Computed values

diamond cubic Si, (Ga<sub>Si</sub>–Se<sub>Si</sub>) defect complex, charge 0, spin 1/2, about C3v symmetry, nucleus: Si with 3 Si at 2.34 Å and 1 Se at 2.49 Å, with the most spin, mean of 3 alike by r²SCAN on HSE06 geometries (remark: probably depends on the cell's size; the isotropic part lacks core polarization) → isotropic HFCC of ²⁹Si -33.5 MHz, ²⁹Si anisotropic HFCC A<sub>aniso</sub> (A∥ = A<sub>iso</sub> + 2A_aniso) -12.0 MHz
4H-SiC (#186), Rh<sub>i</sub> defect, 4H polytype, charge 0, spin 1/2, about C1 symmetry, nucleus: Si with 4 C at 1.78 to 1.89 Å, 5.3 Å from the atom with the most spin by HSE06 (remark: the isotropic part lacks core polarization) → isotropic HFCC of ²⁹Si -19.2 MHz, ²⁹Si anisotropic HFCC A<sub>aniso</sub> (A∥ = A<sub>iso</sub> + 2A_aniso) -2.55 MHz